DFT results

| Formula | Space group | Case | Theory | Remark | Result |
|---|---|---|---|---|---|
| beryllium–lanthanum neutral-atom pair in isolation | - | lowest electronic state found, relative to the separated-atom limit | scalar-relativistic Hartree-Fock | not checked against measurements | two-body interaction energy at 0.4 Å separation 912.3 eV; two-body interaction energy at 0.45 Å separation 681.2 eV; two-body interaction energy at 0.5 Å separation 516.1 eV; two-body interaction energy at 0.6 Å separation 305.2 eV; two-body interaction energy at 0.7 Å separation 189.2 eV; two-body interaction energy at 0.8 Å separation 123.4 eV |
| A-type lanthanum oxide | - | cerium dopant on a lanthanum site | DFT (r2SCAN) | - | closest cerium–oxygen distance, charge state +1 2.29 Å; cerium displacement from the lattice site in the +1 charge state 0.01 Å; closest cerium–oxygen distance, charge state 0 2.34 Å; cerium displacement from the lattice site in the 0 charge state 0.02 Å |
| gaseous Bi(NH2)2 | - | name: diamidobismuth | ωB97M-V//ωB97X-D3(BJ) | - | cation energy change on optimisation from the neutral molecule's geometry -0.51 eV; anion energy change on optimisation from the neutral molecule's geometry -0.57 eV |
| ZrO<sub>2</sub> (polar orthorhombic Pca2₁) doped with Lu on 6.25% of the cation sublattice and charge-balanced by vacancies on 1.56% of O sites | - | (001) film, in-plane biaxial strain -2%, a single quasi-random Zr<sub>30</sub>Lu<sub>2</sub>O<sub>63</sub> configuration | DFT-LDA | not checked against measurements | a-axis lattice parameter 5.111 Å; lattice parameter b 4.926 Å; lattice constant c 5.129 Å |
| α-cristobalite SiO2(101) with 4.9 single silanols per nm² | - | F atom (bonded to Hf; one of 4 alike) of intact adsorbed HfF4, coverage 0.61 per nm² | PBEsol ΔSCF on r2SCAN+rVV10 geometries | not checked against measurements | F 1s core-level shift with respect to Hf-bound F in gaseous HfF<sub>4</sub> -1.66 eV |
| bare α-Al2O3(0001) | - | surface O atom (bonded to 3 Al, and to Hf of the adsorbate; level with the adsorbate-free surface's top heavy atom; one of 3 alike) beside reacted HfI4 (split into HfI3 (on Al and O) and I (on Al)), coverage 0.73 per nm² | r2SCAN on r2SCAN+rVV10 geometries | other products may be lower | ground-state q<sub>Bader</sub>(O) -1.54 e; Bader charge on core-ionised O, counting the hole's positive charge -0.92 e |
| YAl3N4 | Cm | interstitial Ni, an ordered alloy, in the growth that favours it most, with chemical potentials relative to the elements of 0 eV for Ni | r2SCAN with HSE06 band edges | a lower state may be missing; the defect may not keep this charge in a larger cell; an unsure finite-size correction; not checked against measurements | charge-state +4 formation energy (E<sub>F</sub> at the VB maximum) -1.09 eV |
| amorphous InGaZnO4 (cooled at 3 K/ps) | - | O atom (bonded to 2 Ga and 2 Zn at 1.85 to 2.13 Å), defect-free, quenched sample 5 | DFT (r2SCAN) | such values missed their lab check; a learned potential made the glass | electric quadrupole coupling constant C_Q of the O-17 nucleus -3.44 MHz; EFG tensor asymmetry 0.50 |
| MeCHO adsorbed on bare Ru(0001) | - | molecularly adsorbed at 0.99 per nm² | rev-vdW-DF2 | the same calculation in r2SCAN+rVV10 missed its lab check; at best metastable, as a reacted form is lower in r2SCAN+rVV10 | adsorption energy E<sub>ads</sub> (negative = exothermic) -1.20 eV |
| HfO<sub>2</sub> (hafnium oxide) | P2<sub>1</sub>/c, #14 | baddeleyite-type, a < b < c setting, β = 100°, fully relaxed uniaxial tension in the [101] direction | DFT (r2SCAN) | - | ε<sub>trans</sub> along [010] at ε<sub>axial</sub> = +1% -0.3 %; ε<sub>trans</sub> along [010] at ε<sub>axial</sub> = +2.5% -0.7 %; ε<sub>trans</sub> along [010] at ε<sub>axial</sub> = +3.8% -1.2 %; ε<sub>trans</sub> along [010] at ε<sub>axial</sub> = +4.4% -1.4 %; ε<sub>trans</sub> along [010] at ε<sub>axial</sub> = +5% -1.6 %; ε<sub>trans</sub> along [010] at ε<sub>axial</sub> = +5.6% -1.8 % |
| extra Na atom in amorphous SiOₓ with x = 1.5 | - | E<sub>F</sub> = E<sub>g</sub>/2 above the VBM | r2SCAN+rVV10 on r2SCAN geometries | not checked against measurements; the glass is a bond-switching model | lowest-energy charge state 1 e |
| aqueous conversion of [Ag(H2O)5]⁺ (trigonal bipyramidal, singlet) to [Ag(H2O)4]⁺ (tetrahedral, singlet) | - | mass-balanced with liquid-phase water | r2SCAN-D4/SMD//B3LYP-D4 with no outer waters | not checked against measurements; a structure keeps a stray imaginary mode | ΔG⦵ at 25 °C 1.9 kJ mol⁻¹ |